Simulation summary

Calculations on gallium diffusing via Si⁰–Si³⁺–O at the SiO2/Si(110) interface (model A, entry 34, Si–Si bond length 2.42 Å, Si–O–Si bond angle 143°) with HSE06 (CP2K, on relaxed structures, force limit: 0.15, mesh: 1, spin orbit: False) yield a migration barrier of 1.74 eV.
Calculations on B migrating along the Si⁰–Si³⁺–O path at the Si(110)/SiO2 interface (model A, entry 34, Si–Si distance 2.42 Å, Si–O–Si angle 143°) under -1.2% strain with r2SCAN (VASP, relaxed, mesh: 3) yield a migration barrier of 1.82 eV.
With HSE06 (VASP, on relaxed structures, arrangements: 3, test path: True), we obtain for Si migration along O-Si⁴⁺-O at the Si(001)/SiO2 interface (model A, around site 18, Si-O-Si angles 144° and 154°) a migration barrier of 2.01 eV.
With DFT-HSE06, we obtain for Ge hopping along Si⁰-Ge(for Si³⁺)-O at a Si(001)/SiO2 interface, model A (entry 1: Si-Si 2.39 Å, Si-O-Si 118°) a migration barrier of 1.04 eV.
Calculations on C migration along the O-Si⁴⁺-O path in amorphous SiO2 (model C, around site 79, Si-O-Si angles 138° and 132°) with DFT-HSE06 yield a migration barrier of 2.32 eV.
Calculations on F hopping along O-Si⁴⁺-O in amorphous SiO2, model E (around 31: Si-O-Si 120° and 120°) with charge -1 with HSE06 (CP2K, on relaxed structures, arrangements: 3, mesh: 1, test path: True) yield a migration barrier of 1.92 eV.
With PET-MAD (a learned potential), we obtain for S migration along Si²⁺-O-Si⁴⁺ at the Si(110)/SiO2 interface (model A, across site 27, Si-O-Si angle 149°) a migration barrier of 1.30 eV.
Calculations on H hopping along Si⁰-Si³⁺-O at a Si(110)/SiO2 interface, model H (entry 52: Si-Si 2.31 Å, Si-O-Si 146°) with r2SCAN (CP2K, relaxed, arrangements: 3, test path: True) yield a migration barrier of 1.16 eV.
With DFT-HSE06, we obtain for O hopping along O-Si⁴⁺-O in amorphous SiO2, model A (around 40: Si-O-Si 128° and 128°) a migration barrier of 1.44 eV.
With r2SCAN (VASP, relaxed, arrangements: 3, test path: True), we obtain for Li diffusion (q = +1) via the O–Si⁴⁺–O path around site 30 (∠Si–O–Si = 153° and 157°) in Si(001)/SiO2 interface model B at a strain of +1.0% a migration barrier of 0.32 eV.
Calculations on antimony moving along the Si(II)–Si(III)–O path at the interface between (001) silicon and SiO2 (model B, entry 6, 2.32 Å Si–Si bond, 137° Si–O–Si angle) with HSE06 (VASP, on relaxed structures, arrangements: 3, force limit: 0.02) yield a migration barrier of 1.38 eV.